Computed values

formula; symmetry; case; method; frequency below which heat is carried in 100 nm grains (50%) [cm-1]; frequency below which heat is carried in 100 nm grains (90%) [cm-1]
PtP2O6; Pmna; 300 K; DFT-r2SCAN; 85; 205
Be2Si2AsP3; C2; 300 K; DFT-r2SCAN; 127; 232
MnBaO2Se; Cmcm; 300 K; DFT-r2SCAN; 92; 315
Al2MnSeS3; P1; 600 K; DFT-r2SCAN; 56; 124